Calculated properties

When a Ga atom (bonded to 4 O at 1.79 to 1.90 Å) in amorphous InGaZnO$_4$ (a-InGaZnO$_4$) (quenched, defect-free, sample ID 8) is calculated with r2SCAN meta-GGA (remark: such values missed their lab check; a learned potential made the glass), the ⁷¹Ga quadrupole coupling C_Q (eQV_zz/h) is 19.1 MHz and the η$_Q$ is 0.48.